Within r2SCAN+rVV10+SOC, tetragonal BaRhIrGa2 (space group I-4m2) is found to have a theoretical band gap of 0.00 eV.
rhombohedral Hf2AlC (space group R-3m) was studied in PET-OMat-S (machine-learned potential), where its minimum optical phonon frequency ω_min at the Γ point (imaginary modes negative) equals 128.2 cm-1.
Within r²SCAN, rhombohedral ordered Ga0.75Al0.25As0.5Sb0.5 (space group R3m) (uniaxially strained by -1% along [1-100]) (remark: without LO-TO splitting) is found to have a highest optical phonon frequency at Γ of 364 cm-1.
Within GFN1-xTB (tight binding), Ge4Si3C (space group Pm) (-3.6% biaxial strain in the (100) plane) (remark: doubtful: it relaxed to a cell whose proportions differ from the given one's by over 8%; without LO-TO splitting) is found to have a highest optical phonon frequency at Γ of 666 cm-1.